Computed values

[RPBE//r²SCAN+rVV10] LaF3(0001) facet, ligand transfer F* + BCl3 → Cl* + BFCl2, which hands Cl to a top La atom (originally bonded to 9 F; already with 2 Cl in place of as many F), 1.33 nm² slab cell (remark: not checked against measurements; other bonds change too): ΔEr from the lowest-energy bound state found to the separated products = 0.07 eV
[RPBE//r²SCAN+rVV10] hydroxylated (0001) surface of hexagonal La2O3 with 10.0 OH groups per nm², reaction O-H* + O-AlMe(OiPr)* → (O)2Al(OiPr)* + CH4 (later ligand exchange; following O-H* + AlMe2(OiPr) → O-AlMe(OiPr)* + CH4; the grafted Al is bonded to one O and one OH of the surface), in-plane supercell area 1.20 nm² (remark: not checked against measurements; may be largely strain): reaction energy ΔEr to the isolated products = -0.89 eV, reaction energy ΔE before by-product desorption, products adsorbed = -0.79 eV, energy needed to release the adsorbed product into the gas phase = -0.10 eV
[RPBE//rev-vdW-DF2] the reaction AlI3* → AlI2* + I* on Al/Cu-terminated θ-CuAl2(101) (remark: this method puts whole depositions too far uphill): reaction energy with each species adsorbed separately = -0.17 eV
[rev-vdW-DF2] reaction Al(acac)Cl* → AlCl* + acac* on Al-terminated NiAl(100), acac: acetylacetonate (remark: this method puts whole depositions too far uphill): reaction energy with each species adsorbed separately = 0.09 eV
[r²SCAN+rVV10//rev-vdW-DF2] dissociation of adsorbed CHNH into adsorbed CH and NH on the Al-terminated Ni2Al3(10-11) surface (remark: not checked against measurements): reaction energy with each species adsorbed separately = -1.51 eV
[rev-vdW-DF2] the reaction Rh(acac)3* + O* → Rh(CH3C(O)CHC(CH2)O)(acac)2* + OH* on Rh(100), acac: acetylacetonate (remark: this method puts whole depositions too far uphill): reaction energy with each species adsorbed separately = -1.97 eV
[rev-vdW-DF2] elementary step Al(N(CH3)2)3(a) + CuI(a) → Al(N(CH3)2)3I(a) + Cu(a) on Al/Cu-terminated η2-CuAl (001) (axes b < c < a) (remark: this method puts whole depositions too far uphill): reaction energy with each species adsorbed separately = 0.34 eV
[r²SCAN+rVV10//rev-vdW-DF2] loss of one H atom from adsorbed CH3CC to the surface, forming CH2CC* and H*, on Si-terminated Mo5Si3(110) (remark: not checked against measurements): reaction energy with each species adsorbed separately = 0.33 eV
[rev-vdW-DF2] reaction Ti(N(CH3)2)2Cl2* + SiH3* → Ti(N(CH3)2)2Cl* + SiH3Cl* on Si/Ti-terminated C54-TiSi2(131) (axes a < b < c) (remark: this method puts whole depositions too far uphill): reaction energy with each species adsorbed separately = 0.21 eV
[r²SCAN on r²SCAN+rVV10 geometries] borophosphosilicate glass with three B and two P to 14 Si (modelled as Si28B6P4O75), reaction P-O + CH3OH → P-OCH3 + H-O of one molecule with one P-O bond, at one 1.57 Å bond picked for a low product, with the attacked P bonded to 4 O, and the leaving O to 1 P and 1 Si at an angle of 151° to the bond (remark: the same calculation in r2SCAN+rVV10 missed its lab check on reaction energies; the glass is a bond-switching model): E(product) − E(empty glass) − E(free molecule) = -0.44 eV
[optB88-vdW//rev-vdW-DF2] SiFI3* → SiFI2* + I* on the Mo/Si-terminated (110) surface of tetragonal MoSi2 (remark: not checked against measurements): reaction energy with each species adsorbed separately = -0.66 eV
[optB88-vdW//rev-vdW-DF2] the reaction Al(CH3)F2* → Al(CH3)F* + F* on Al/Ru-terminated RuAl(110) (remark: this method puts whole depositions too far uphill): reaction energy with each species adsorbed separately = 0.59 eV
[HSE06-D3(BJ)//r²SCAN+rVV10] α-cristobalite SiO2(101) surface with 4.9 single silanol groups/nm², reaction O-AlMe2* + glycol → O-AlMe(OCH2CH2OH)* + CH4 (co-reactant's ligand exchange; following O-H* + AlMe3 → O-AlMe2* + CH4; the grafted Al is bonded to one O and one OH of the surface), A_cell = 1.63 nm² (remark: not checked against measurements): energy of the separated products relative to the separated reactants = -1.57 eV, overall reaction energy at the most favourable site found (isolated reactants → isolated products) = -2.26 eV, reaction energy ΔE from non-interacting reactants to adsorbed products, desorption not included = -1.70 eV, energy change on desorption of the product molecule (adsorbed → gas) = 0.14 eV
[r²SCAN+rVV10//rev-vdW-DF2] the reaction CHCCCHCO* → CHCCCH* + CO* on Ir(100) (remark: not checked against measurements): reaction energy with each species adsorbed separately = -1.37 eV
[ωB97M-V//r²SCAN+rVV10] LiF(100) facet, ligand transfer F* + PCl3 → Cl* + PFCl2, which hands Cl to a top Li atom (originally bonded to 5 F), 1.18 nm² slab cell (remark: not checked against measurements; the product has a lower form): net reaction energy including product desorption, relative to the separated reactants = 1.57 eV
[optB88-vdW//rev-vdW-DF2] the reaction CH3OH* + Cl* → CH3O* + HCl* on Ru(0001) precovered with 5.9 Cl per nm², 1.02 nm² cell (remark: not checked against measurements): reaction energy with each species adsorbed separately = 1.03 eV